HfSiO4 (space group I41/amd), Al on Si's site next to Si on Hf's site, charge -2, spin 1/2, about C1 symmetry, nucleus: Al with 4 O at 1.72 to 1.75 Å, part of the defect, 3.34 Å from the atom with the most spin | PBEsol on HSE06 geometries (remark: the isotropic part lacks core polarization) | ²⁷Al isotropic hyperfine coupling constant: 1.95 MHz | b(²⁷Al) = (A∥ − A_iso)/2: 0.68 MHz
migration of the cyclic ligand from Ti(cyclo[CCHCHCHCHCH])* onto the Si/Ti-terminated Ti5Si3(0001) surface, leaving a bare Ti adatom | rev-vdW-DF2 (remark: this method puts whole depositions too far uphill; the program warned about an electronic state) | ΔE of reaction with adsorbates at infinite separation: 0.35 eV
polar o-HfO2 with 6.25% of the cations replaced by Sn, (001) film, -2% biaxial strain, Hf30Sn2O64 SQS cell, homogeneous polarization switching via the tetragonal phase | DFT (LDA) (remark: the same calculation in r2SCAN+rVV10 missed its lab check; real films switch at far lower fields) | homogeneous-switching coercive field from the path's steepest slope, forward: 19.2 MV/cm | homogeneous-switching coercive field from the path's steepest slope, backward: 19.7 MV/cm
transition state of the gas-phase ligand exchange SiH2Br2 + SiH4 → SiH3Br + SiH3Br, reaction path with 2S+1 = 1 | ωB97X-D3(BJ) | absolute value of the imaginary frequency: 216 cm-1 | d(Si–Si) of the additional bond between the reactants: 2.85 angstrom | Mayer BO of the additional intermolecular Si-Si bond between the reactants: 0.23 | overall charge on the first reactant's atoms by Hirshfeld (stockholder) partitioning: -0.13 e
fully NH-covered TiN(111), with NH on the N sites that continue the bulk lattice, N atom (in C4H13N2Si; bonded to 2 C and Si; accepting an H bond from N; one of 2 alike) of the adsorbed product of the step N-H* + SiH(NMe2)3 → N-SiH(NMe2)2* + HNMe2, surface concentration Γ = 1.08 nm⁻² | r2SCAN+rVV10 (remark: an idealized termination; the product may have lower forms) | d(N–C): 1.45 angstrom | d(N–Si): 1.76 angstrom | H···A distance as acceptor A in N–H···A: 2.30 angstrom | height z (z = 0 at the top heavy atom of the adsorbate-free surface): 2.6 angstrom
low quartz (silica), V_O–Zr_Si complex, most stable geometry for each charge state | DD-r2SCAN (remark: not checked against measurements) | P_min (q = 0), lowest principal value of the elastic dipole tensor Pij (P > 0 for expansion): -2.4 eV | median of the three elastic dipole tensor eigenvalues for the defect with charge 0 (positive when the crystal tends to expand): 5.2 eV | maximum eigenvalue of the elastic dipole tensor Pij for q = 0 (positive = expansive): 8.2 eV
initially clean W(110) with 28.3 H atoms added per nm², recoil ejection of WH from the surface, outward normal recoil direction for the entire WH unit, held by 10 W-W and 4 W-H bonds to the surface, W 1.73 Å below the uppermost atom, 0.85 nm² slab at 0 K | PBEsol on r2SCAN geometries (remark: the same calculation in r2SCAN missed its lab check on differences between elements' cohesive energies) | unrelaxed removal energy of neutral WH (all atoms fixed): 11.45 eV
Ta segregated to a substitutional site at the Σ5 (210)[001] STGB in fcc Cu, 30-site bicrystal (narrowest width 3.6 Å, GBs 12 Å apart) with one Ta per 0.14 nm² of GB, stretched normal to the GB plane at 0 K with the lateral cell vectors frozen | RPBE (remark: not checked against measurements) | change in ideal tensile strength (ITS) with respect to the undoped grain boundary: 11.3 %
wurtzite AlN (space group P63mc), B on Al's site next to interstitial N, charge +2, Cs symmetry, local vibrational mode: the 2nd highest of 5 | DFT-r2SCAN | fractional contribution of the defect's boron atom to the kinetic energy of the mode: 0.64 | fraction of the mode's kinetic energy on an N atom 1.47 Å from the defect's B (larger fraction of 2 such atoms): 0.16 | fraction of the mode's kinetic energy on an N atom 1.47 Å from the defect's B (smaller fraction of 2 such atoms): 0.16 | angle between the c axis and the displacement of the defect B atom: 90 °
H3PO4-mediated hydrolytic cleavage of the silicon–hydrogen bond of Si(SiH3)F2-H (a molecular model of silicon) in water, associative pathway, 3 additional explicit waters, etchant concentration 1 mol/L | LC-ωPBE-D3(BJ)/SMD//B3LYP-D4 (remark: this method missed its lab check) | G_rel of the reactant complex (RC) at 25 °C, with the infinitely separated reactants set to zero: 15.1 kJ/mol | Gibbs energy of activation for TS1 measured from the separated reactants (Si-O formation and H transfer, 25 °C): 52.0 kJ/mol | Gibbs energy of the addition intermediate at 25 °C measured from the isolated reactants: 30.4 kJ/mol | free energy of the second transition state (Si–H bond breaking and hydrogen transfer) with respect to the isolated reactants at 25 °C: 69.3 kJ/mol | Gibbs free energy of the product complex relative to the separated reactants at 25 °C: -72.7 kJ/mol
m-hafnium oxide, Sn_Hf–Lu_Hf complex, most stable geometry for each charge state | DFT-HSE06 (remark: the supercell may bias an open shell's anisotropy; not checked against measurements) | minimum principal component of the elastic dipole tensor, charge state +1, Fermi level at the valence band maximum (positive for expansion): 3.7 eV | elastic dipole tensor, middle principal component, q = +1, EF at VBM, positive if the defect expands the lattice: 14.2 eV | P1 in the +1 charge state for EF = Ev (elastic dipole principal values ordered P1 ≥ P2 ≥ P3, positive for dilatation of the crystal): 15.5 eV
C/1H-WSe2 (one C atom, free-standing monolayer, one top-side V_Se) | rev-vdW-DF2 on r2SCAN+rVV10 geometries (remark: barely checked against measurements) | adsorption energy at the most favorable site (isolated-atom reference, positive if exothermic): 7.60 eV